At the r²SCAN level, Ca2O8SeW (P2/c, no. 13) (+2.25% [100] uniaxial strain) shows a mean electron mass of 1.04 electron masses. According to LDA, As2CoW (P63/mmc, no. 194) has an energy of formation of -0.1 eV per atom. According to evGW0@r²SCAN, F11O5Sb7 (C2, no. 5) (under 7.5 GPa pressure) has a computed smallest direct gap of 5.648 eV. At the rev-vdW-DF2 level, LuHBrI (P-3m1) (P-3m1 order with 25% unlike pairs) shows an energy relative to the P-3m1 order with 10% unlike pairs of 0.219 meV/atom. At the r²SCAN level, CaO8Rb2Se2 (R-3m, no. 166) (under biaxial strain of -2.25% in the (0001) plane, other dimensions fixed) shows a mean electron mass of 0.52 electron masses. At the SOGGA11 level, MnSn2Zr6 (P-62m, no. 189) (under 2 GPa pressure) shows a volume of 22 Å³ per atom. At the PBEsol level, Hg3S2Se2Zn (P3m1, no. 156) (-0.5% [1-100] uniaxial strain) shows an energy relative to the unstrained cell of 0.085 meV/atom and a uniaxial stress, positive in tension of -0.187 GPa. At the r²SCAN level, C4Nb2TaW (R3m, no. 160) shows an energy of formation of -0.5 eV per atom. According to HSE06, bismuth tungstate (Bi2WO6) (Aea2, no. 41) has a computed smallest direct gap of 3.547 eV. At the MACE-MPA-0 (machine-learned potential) level, AgGdOS (P4/nmm, no. 129) shows an energy of formation of -2.0 eV per atom. At the HSE06 level, SbGa4NAs4 (R3m) shows a computed band gap of 0.4 eV. According to rev-vdW-DF2, C16H10O4S10 (P-1, no. 2) (under 1 GPa pressure) has a computed band gap of 0.6 eV.